Simulation summary

DFT (r2SCAN) predicts that YTiSbO6 (#163) has a volume of 12.5 Å³/atom.
DFT (r2SCAN) gives Ag2HgSe2 (#14) a volume of 23.0 Å³/atom.
optB86b-vdW predicts that LaSbOTe2 (P4/nmm) has a volume of 28.0 Å³/atom.
DFT (r2SCAN) gives Rb2InGe4As7 (#8) a volume of 30.2 Å³/atom.
DFT (r2SCAN) predicts that Zr7Ta8WC16 (#2) has a volume of 11.8 Å³/atom.
DFT (r2SCAN) predicts that TbNi2Ge2 (#139) has a volume of 15.9 Å³/atom.
DFT (r2SCAN) gives NiPd3 (#221) a volume of 14.0 Å³/atom.
DFT (r2SCAN) gives Na4SeO5 (#2) a volume of 12.1 Å³/atom.